{"compound": "indium phosphide (InP)", "system": "pair made of In-site Cd and a P-on-In antisite (Cd_In–P_In), charge +1, Cs symmetry, local vibrational mode: the 4th highest of 9 found about its light atoms, mostly of atoms other than the defect's P, in a phonon gap", "method": "r2SCAN", "remark": "further local modes may be missing", "share of the mode's kinetic energy (on a P 2.27 Å from the defect's P, the highest in share of 3 such)": 0.34, "share of the mode's kinetic energy (on a P 2.27 Å from the defect's P, the 2nd highest in share of 3 such)": 0.33, "share of the mode's kinetic energy (on a P 2.23 Å from the defect's P)": 0.18, "share of the mode's kinetic energy (on a P 2.27 Å from the defect's P, the 3rd highest in share of 3 such)": 0.05}
{"compound": "gallium nitride (GaN)", "system": "pair made of Ga-site Li and Ga-site Mn (Li_Ga–Mn_Ga), charge -1, Cs symmetry, local vibrational mode: the highest of 7, mostly of atoms other than the defect's Li", "method": "r2SCAN", "remark": "may lie within the host's longitudinal optical band", "share of the mode's kinetic energy (on an N 2.19 Å from the defect's Li)": 0.48, "share of the mode's kinetic energy (on a nearby Mn)": 0.09, "share of the mode's kinetic energy (on an N 2.02 Å from the defect's Li)": 0.08, "share of the mode's kinetic energy (on an N 2.00 Å from the defect's Li)": 0.06, "share of the mode's kinetic energy (on an N 1.99 Å from the defect's Li)": 0.05}